We ran r2SCAN on the S-Ga pair (S(C)–Ga(Si)) in 4H-silicon carbide (4H polytype, charge +1, Cs symmetry, atom: the defect's S, with 3 Si and 1 Ga as neighbours) and found that its ωE (stiffest axis, all other atoms clamped) is 428 cm⁻¹, its Einstein-oscillator wavenumber ν̃_E for one atom vibrating along its second-stiffest axis in an otherwise rigid lattice is 426 cm⁻¹ and its Einstein wavenumber along the softest principal axis (all other atoms fixed) is 406 cm⁻¹.